crystal	space group	system	method	remark	result
3C-SiC (space group F-43m) doped with 1.5×10²¹ cm⁻³ P occupying 3.12% of the Si sites	-	periodic array of neutral dopants, at the undoped r2SCAN lattice, no spin-orbit coupling	DFT-r2SCAN	not checked against measurements	ε_F − ε_c for rigid undoped-host bands at matched electron concentration 0.643 eV; DOS at the Fermi level in the rigid-band approximation (undoped host, same electron density) 4e+21 per eV per cm³
amorphous HfAl2O5	-	reaction Al-O + NH3 → Al-NH2 + H-O of one molecule with one Al-O bond, at one 1.83 Å bond picked for a low transition state and for a low product, with the attacked Al bonded to 4 O, and the leaving O to 2 Al and 1 Hf at angles of 109° and 132° to the bond, with the molecule beside it, before it reacts	r²SCAN+rVV10	a learned potential made the glass; other bonds change too	leaving-group distance d(Al–O_lg) at the attacked Al 1.85 Å; Al–N distance (attacked atom to the molecule's N) 3.01 Å; distance d(N–H) between the molecule's N and the H being transferred 1.02 Å; d(O_leaving–H_transferred) 2.74 Å
amorphous In-Ga-Zn oxide (In:Ga:Zn = 2:3:1)	-	In atom (neighbours O at 2.03, 2.07, 2.07 and 2.13 Å; nearest metal Zn at 3.28 Å; 2.29 Å from the defect) at an O vacancy (charge +1; the missing O was bonded to 3 In; nearest metals In at 1.7 Å, In at 2.2 Å, In at 2.3 Å, Ga at 3.1 Å and Zn at 3.4 Å)	LAK on r²SCAN geometries	a learned potential made the glass; this form is never the stable one in HSE06	s-projected atomic spin population (PAW sphere) 0.009 electrons; p contribution to the atom's net spin in its projector augmented-wave (PAW) sphere 0.005 electrons; d spin density integrated over the atom's PAW sphere 0.005 electrons
clean W(110)	-	reaction [C2H5S]* + HfCl4 → Cl* + [C2H5S]HfCl3* at a full inhibitor layer of diethyl sulfide (bound by Et2S → C2H5S* + C2H5*; 2.7 per nm²), 1.48 nm² cell	r²SCAN+rVV10	not checked against measurements	ΔE, separated reactants → adsorbed products -0.68 eV
gas-phase reaction Al(CH3O)(CH3)2 → AlH(CH3)2 + HCHO	-	-	CCSD(T)//PBE0-D3(BJ)	the same calculation in ωB97M-V missed its lab check	molar enthalpy of reaction at 298 K 224.8 kJ/mol
the gas-phase ion-pair formation e⁻ + Mo(NtBu)2Me2 → Mo(NtBu)2Me⁺ + CH3⁻ + e⁻	-	-	PBE0-D3(BJ)//ωB97X-D3(BJ)	not checked against measurements	reaction threshold energy from thermochemistry at 0 K 9.41 eV
(2×2)-O/Ru(0001) (0.25 ML, hcp hollow)	-	Ru atom (in C9H9O3Ru; bonded to 7 C) of the adsorbed product of the step Ru(dmbd)(CO)3 → C9H9O3Ru* + H* (Ru(dmbd)(CO)3 dissociates at a C-H bond of one of the diene's methyls; dmbd = 2,3-dimethylbutadiene), coverage 0.99 per nm²	r²SCAN ΔSCF on r²SCAN+rVV10 geometries	its lab check passed, but had no case like this; the product may have lower forms; less sure for a transition metal in a compound	Ru 3d5/2 core-electron binding energy (CEBE) from E_F on a scale anchored to one measured line 280.89 eV; ΔBE(Ru 3d5/2) vs. the substrate peak 0.89 eV; initial-state term of ΔE_B(Ru 3d5/2) relative to the substrate line 0.44 eV; final-state (screening) contribution to the Ru 3d5/2 binding energy shift from the substrate line 0.45 eV
gaseous ZnCl(dmp)	-	name: chloro(3-dimethylaminopropyl)zinc	B2GP-PLYP-D3(BJ)//ωB97X-D3(BJ)	not checked against measurements; the ion is at best metastable; a dipole-bound anion wouldn't show in this basis	adiabatic electron affinity -0.27 eV
iPr-dad adsorbed on Co/Si-terminated CoSi(100)	-	iPr-dad: 1,4-diisopropyl-1,4-diazabutadiene	detailed balance with unit sticking on r²SCAN+rVV10//rev-vdW-DF2	the same calculation in rev-vdW-DF2 missed its lab check on binding energies; the energy of spin polarization is rev-vdW-DF2's; the slab's lower magnetic state isn't used	log10(k_d/s⁻¹) for desorption at 200 °C -13.2; log10(k_d/s⁻¹) for desorption at 300 °C -7.4; log10(k_d/s⁻¹) for desorption at 400 °C -3.4
Si(001)/nitrided SiO2/HfO2 stack	-	O atom (bonded to 4 Hf at 2.04 to 2.25 Å; 4.5 Å into the amorphous HfO2 from the SiO2/HfO2 interface nearest the channel's upper face) in a stack	PBEsol ΔSCF on HSE06 geometries	atoms' shifts narrowly missed their lab check; one small model of the interface; a final state kept from drawing electrons into an empty level; includes this model's interface dipole	ΔE_B(O 1s) relative to the average inside the amorphous SiO2 on the upper channel face -0.91 eV; initial-state component of the O 1s binding-energy shift, referenced to the average peak position inside the a-SiO2 on the channel's top surface 0.16 eV; core-hole relaxation part of the O 1s chemical shift with respect to the interior average of the amorphous SiO2 on the channel's upper surface -1.07 eV
single Ru adatom on the Co(0001) surface whose outermost layer is one-quarter Ni	-	-	RPBE	not checked against measurements; the added element's arrangement is assumed	activation energy for adatom hopping along the easiest direction 0.241 eV
substitutional Ba_Hf defect at the (010) 180° domain wall of Pca2_1 Hf0.5Zr0.5O2	-	with the tetragonal pattern reversed and the polar layers in register, which is locally Pbca, cations ordered in planes that alternate along c, charge -2, defect at (0, 0, 0) of the non-polar parent's cell, one defect per 53 Å² of wall	r²SCAN+rVV10	-	distance from Ba to its nearest bonded neighbor at the lowest-energy domain-wall site 2.36 Å; QTAIM (Bader) net charge of Ba at its lowest-energy position at the domain wall 1.53 e; shortest bond length of Ba in the energetically favored domain 2.34 Å; Ba Bader charge in the more stable domain 1.53 e
amorphous phase of In-Ga-Zn-O with 1:3:2 cation stoichiometry	-	Ga atom (bonded to 4 O; 3.15 Å from the defect) at interstitial H (charge -1; as H on metal; nearest metals In at 1.8 Å, Zn at 2.2 Å, Zn at 2.9 Å, Zn at 2.9 Å and Ga at 3.1 Å)	HSE06 on r²SCAN geometries	such values missed their lab check; a learned potential made the glass; usually not the lowest form at this charge; includes a lasting rearrangement of the glass	⁷¹Ga quadrupole coupling C_Q (eQV_zz/h) 18.0 MHz
dissociative electron ionisation of an isolated GeFI3 molecule giving neutral GeI3, F⁺ and 2 outgoing electrons	-	-	B2GP-PLYP-D3(BJ)//ωB97X-D3(BJ)	not checked against measurements	reaction threshold energy from thermochemistry at 0 K 22.12 eV
isolated neutral Y–Hf atom pair	-	lowest electronic state found	scalar-relativistic r²SCAN	-	energy difference ΔE between the second-lowest and lowest electronic configurations found at a separation of 0.9 Å 0.61 eV; energy difference ΔE between the second-lowest and lowest electronic configurations found at a separation of 1 Å 0.24 eV; energy difference ΔE between the second-lowest and lowest electronic configurations found at a separation of 1.1 Å 0.50 eV; energy difference ΔE between the second-lowest and lowest electronic configurations found at a separation of 1.2 Å 0.53 eV; energy difference ΔE between the second-lowest and lowest electronic configurations found at a separation of 1.3 Å 0.57 eV; energy difference ΔE between the second-lowest and lowest electronic configurations found at a separation of 1.4 Å 0.07 eV
amorphous HfO2 with 6.7 F/nm²	-	reaction Hf* + F* + HCOOH(g) → Hf(HCOO)* + HF(g) at a top Hf atom (originally bonded to 5 F and 1 O), 1.19 nm² cell	ωB97M-V//r²SCAN+rVV10	not checked against measurements; one patch of a glass that a learned potential made; the surface is metastable, as it has a lower form	ligand-uptake reaction energy -0.19 eV
t-ZrO2 (P42/nmc)	-	clamped to the polar phase's (011) plane at 0% biaxial strain, in its own lowest orientation	DFT-PBEsol	not checked against measurements	shortest axis of the pseudocubic unit cell 5.061 Å; b_pc (a_pc ≤ b_pc ≤ c_pc) 5.061 Å; long-axis lattice parameter of the pseudocubic cell 5.257 Å
reaction of the silicon oxynitride model cluster Si(NH2)3-OSiH3 with HF and H3O⁺ in water to break the Si–O bond	-	3 further explicit waters, etchant at 1 mol/L, its parts already together, associative path	r²SCAN-D4/SMD//B3LYP-D4	this method missed its lab check	relative Gibbs energy of intermediate 4 (adduct, 25 °C, separated reactants taken as zero) -94.5 kJ/mol; Gibbs energy of the hydrogen-transfer transition state TS5 referenced to infinitely separated reactants at 25 °C -83.7 kJ/mol; free energy of intermediate 5 (adduct) at 25 °C with respect to the separated reactants -77.7 kJ/mol; free energy of the sixth transition state (Si-O bond breaking) relative to the isolated reactants at 25 °C -70.6 kJ/mol; ΔG of the product complex vs. separated reactants (25 °C) -150.8 kJ/mol
the gas-phase reaction W(NtBu)2H(NMe2) → W(NtBu)2 + HNMe2	-	-	transition-state theory on CCSD(T)//PBE0-D3(BJ)	not checked against measurements; the saddle lies below the separated products	log10 of the high-pressure-limit rate constant in s⁻¹ at 200 °C -16.0; log10 of the high-pressure-limit rate constant in s⁻¹ at 300 °C -10.0; log10 of the high-pressure-limit rate constant in s⁻¹ at 400 °C -5.7
the gas-phase dissociative ionization e⁻ + AlH2(OtBu) → AlH2⁺ + OtBu + 2 e⁻	-	-	PBE0-D3(BJ)//ωB97X-D3(BJ)	not checked against measurements	reaction threshold energy from thermochemistry at 0 K 11.95 eV
bilayer of GaSe-type Ga2SSe (Se-Ga-Ga-S from the bottom) on H-MoTe2 in AbA BccB stacking	-	sites lettered from the bottom, anions in capitals, strained to a common lattice	rev-vdW-DF2	not checked against measurements; sensitive to the choice of valence shells	van der Waals gap (distance between facing atomic planes) 3.323 Å
amorphous SiO2 with 4.1×10¹⁴ OH/cm²	-	reaction OH* + MeSO3H → O3SMe* + H2O (MeSO3H = methanesulfonic acid), 1.45 nm² cell	r²SCAN+rVV10	not checked against measurements; one patch of a glass that a learned potential made; the slab has a lower form	ΔE, separated reactants → adsorbed products -0.84 eV; reaction energy including product desorption, relative to the separated reactants -0.40 eV; E_des of the gaseous product 0.44 eV
monolayer MoS2	-	etch step ClF3(g) → ClF2 (near the surface, with no covalent bond to it) + F (on 1 S), where the ClF2 is held as an anion (ClF3 breaking its Cl-F bond), 1.40 nm² cell	rev-vdW-DF2//r²SCAN+rVV10	not checked against measurements	forward activation barrier starting from the adsorbed reactant 0.19 eV; energy of the TS referenced to the separated reactants -0.19 eV; activation barrier in the reverse direction 0.25 eV; overall activation energy, taken as the largest climb from any state to a later one 0.19 eV
the gas-phase dissociation GaF3(OMe2) → GaF2(OMe2) + F	-	-	B2GP-PLYP-D3(BJ)//ωB97X-D3(BJ)	not checked against measurements	energy required to break the bond at T = 0 K 5.62 eV
metallic silver	Fm-3m, No. 225	substitutional Ga-In pair (both on Ag sites), 108-site supercell, 5.04 Å apart, on lattice sites 5.03 Å apart, sharing 2 host neighbours	DFT-r2SCAN	-	relaxation volume change ΔV_rel on pairing 0.8 Å3; maximum displacement d_max of the host atoms 0.04 Å; Ga Bader charge 0.27 e; shortest Ga-Ag interatomic distance 2.86 Å; offset Δr(Ga) from the lattice site 0.03 Å; In Bader charge 0.46 e
gas-phase reaction ZrMe4 → ZrMe3 + Me	-	-	a collision-limit estimate on r²SCAN-D4//PBE0-D3(BJ)	not checked against measurements	upper-limit estimate of log10(k_∞ / s⁻¹) at T = 200 °C -13.9; upper-limit estimate of log10(k_∞ / s⁻¹) at T = 300 °C -8.2; upper-limit estimate of log10(k_∞ / s⁻¹) at T = 400 °C -4.2
Se adatom on freestanding monolayer 2H-WSe2 under 4% biaxial tensile strain	-	-	r²SCAN+rVV10	not checked against measurements	neutral defect formation energy relative to bulk Se 1.38 eV; E_form of the neutral defect, W-rich 2.12 eV; E_form of the neutral defect, Se-rich 1.38 eV
polar orthorhombic (Pca21) ZrO2 with Sc on 6.25% of the cation sites and Mo on 3.12% of the cation sites	-	stress-free, one quasi-random Zr29Sc2MoO64 cell	DFT (LDA)	not checked against measurements	bulk modulus (Voigt–Reuss–Hill average) 214 GPa; VRH shear modulus 107 GPa
amorphous In-Ga-Zn oxide (In:Ga:Zn = 5:1:3)	-	O atom (bonded to 2 In and 2 Zn at 1.91 to 2.50 Å), defect-free, quenched sample 4	LAK on r²SCAN geometries	such values missed their lab check; a learned potential made the glass	¹⁷O quadrupolar coupling constant C_Q -2.62 MHz
pyrrole adsorbed on hydroxylated anatase TiO2(001), with 4.7 terminal OH per nm²	-	coverage 0.78 per nm², intact	rev-vdW-DF2//r²SCAN+rVV10	not checked against measurements; the real surface's reconstruction is left out	adsorption energy (negative if bound) -0.56 eV
the gas-phase dissociative ionization e⁻ + Pt(CO)2(NH3) → Pt(CO)(NH3)⁺ + CO + 2 e⁻	-	-	r²SCAN-D4//ωB97X-D3(BJ)	not checked against measurements	reaction threshold energy from thermochemistry at 0 K 9.01 eV
parallel bilayer of SnS2 on ZrS2 with its upper layer shifted 5/12 of the cell's long diagonal from AbC CaB stacking	-	sites lettered from the bottom, anions in capitals, strained to a common lattice, AbC AbC is at 1/3	r²SCAN+rVV10	not checked against measurements	total energy relative to the AbC AbC-stacked bilayer 10.16 meV per unit cell; van der Waals gap (distance between facing atomic planes) 3.085 Å; electrostatic potential of the top vacuum region relative to the bottom one 5.2 mV